bare Mo(110), reaction Ta(NtBu)(NMe2)3 → Ta(NtBu)(NMe2)2* + NMe2* (Ta(NtBu)(NMe2)3 = (tert-butylimido)tris(dimethylamido)tantalum), 1.12 nm² cell by optB88-vdW//r2SCAN+rVV10 (remark: not checked against measurements) → energy of the adsorbed products relative to the separated reactants -4.04 eV
reaction RuCp(CO)* → Ru(Cp)* + CO* on Ru(10-15) by optB88-vdW//rev-vdW-DF2 (remark: this method puts whole depositions too far uphill) → ΔE_rxn (species adsorbed separately) -0.11 eV
reaction Ti(N(CH3)2)3* → Ti(N(CH3)2)2* + N(CH3)2* on Al-terminated γ-TiAl(110) by r2SCAN+rVV10//rev-vdW-DF2 (remark: this method puts whole depositions too far uphill; the energy of spin polarization is rev-vdW-DF2's; the slab's lower magnetic state isn't used) → ΔE_rxn (species adsorbed separately) 0.09 eV
methylated amorphous SiO2 with 2.8 Si-CH3/nm² and 1.4 OH/nm² (model of SiOCH), reaction nPrCOOH → C4H7O2* + H* (by O-H scission, opening one of the surface's Si-O bonds; nPrCOOH = butanoic acid), A = 1.45 nm² per cell by rev-vdW-DF2//r2SCAN+rVV10 (remark: not checked against measurements; one patch of a glass that a learned potential made; the slab may have a lower form) → energy of the adsorbed products relative to the separated reactants 0.17 eV